DFT results

With PBEsol, we obtain for a (100)-oriented TaAsP surface (space group No. 12) (slab thickness = 15.9 Å) a mean distance to the closest neighbouring atom of 2.540 angstrom, a vertical distance between the film's topmost and bottommost nuclei of 14.17 angstrom and a smallest interatomic separation of 2.410 angstrom.
With r2SCAN+D3(BJ), we obtain for a neutral S vacancy (site 2 of 3) in Mo2S3Se (space group Pmm2) (24-atom cell, from the pure elements) an E_f of 3.3 eV.
With SevenNet-0+D3(BJ) (machine-learned potential), we obtain for ZrTi3S7O (space group Cm) a formation energy from the elements of -1.5 eV per atom.
Calculations on a sheet of WMo2S6 (space group Cm) (2 layers) with HSE06@PBE (remark: doubtful) yield an electron affinity χ of 3.7 eV.
Calculations on the (010) surface of MgIn2 (space group C2/m) (10.8 Å film) with r2SCAN+D3(BJ) yield a DOS within ~0.2 eV of EF of 0.406 states/eV per atom.
With HSE06, we obtain for a P_Se center in a sheet of Sn2PtS4Se2 (1/6 substitution) an electron affinity χ of 5.5 eV.
Calculations on the (110) surface of CoCuAl (space group F-43m) (7.7 Å film) with LDA yield an electron work function of 4.7 eV.
Calculations on ordered AlP0.5As0.5 (space group No. 160) with PBE yield an a-axis length of 3.971 angstrom, a length of lattice vector c of 38.92 angstrom, a ρ of 2.996 g cm⁻³, a mean distance to the closest neighbouring atom of 2.415 angstrom and a smallest interatomic separation of 2.386 angstrom.
With PBEsol, we obtain for a Va_S^{0} center (next to 5 Bi and 1 Sb) in a sheet of Bi3SbS3Te3 (simulation box of 20 atoms) (remark: doubtful) an electron affinity χ of 4.6 eV.
With PBE+D3(BJ), we obtain for a sheet of 3R-NbSe2 (space group R3m) (2 layers) a DOS within ~0.2 eV of EF of 0.872 states/eV per atom.
Calculations on the (001) surface of orthorhombic PtSi (space group Pnma) (9.0 Å film) with PBE yield an electron work function of 4.8 eV. In the lab, PtSi (Pnma) shows a work function of 4.97 eV.
With PBE, we obtain for CoPd (space group P4/mmm) a magnetic moment per atom of 1.1 μB per atom. When CoPd (phase not stated) is measured, the saturation moment per atom is 1.16 μB.